DFT results

According to PET-OMat-S (machine-learned potential), the (10-10) surface of 4H-ZnSe (space group P63mc) (10.4 Å film) has a surface energy of 0.38 J/m2. As measured, ZnSe (F-43m) has a surface energy of 0.6 J/m² ((110) face, fracture energy, fracture experiments). At the DFT (LDA) level, W2Mo (110) (space group Cmme, #67) (5.1 Å film) shows a mean distance to the nearest neighbour of 2.498 Å, a distance between the film's outermost nuclei of 3.495 Å and a shortest distance between two atoms of 2.473 Å. At the LDA (VWN) level, fcc Ni (111) (8.1 Å film) (remark: doubtful: it includes the strain energy of another functional's geometry) shows a surface energy of 2.49 J/m2. When Ni (Fm-3m) is measured, the mean surface energy is 2.28 J/m² (crystal-vapor). At the rev-vdW-DF2 level, a sheet of Cr3CoS4Br4 (space group Amm2) (2 layers) shows a largest spin moment on one atom of 2.814 μB.